compound; space group; case; method; remark; defect density required to reduce the lattice thermal conductivity by 10% at room temperature [per cm³]; defect density required to reduce the lattice thermal conductivity by 50% at room temperature [per cm³]
zinc-blende GaAs; -; Ti_Ga center, q = -1, 2 unpaired spins, without phonon-carrier scattering; HSE06 (partly with r2SCAN force constants) + T-matrix and Boltzmann transport; "the same calculation in r2SCAN missed its lab check on dopants that give free carriers; the defect's scattering is probably a little low; leaves out scattering by the defect's spin or reorientation; from a small supercell, whose images affect the defect strongly"; 1.6e+19; 2.7e+20
α-Al2O3; R-3c; H on O's site, charge -2, 1 unpaired electron, H relaxed off the site, like an interstitial beside a vacancy, no free-carrier scattering, averaged over directions; PBEsol (partly with r2SCAN force constants) + T-matrix and Boltzmann transport; "the same calculation in r2SCAN missed its lab check on dopants that give free carriers; the defect's scattering is probably a little low; leaves out scattering by the defect's spin or reorientation"; 1.4e+19; 2e+20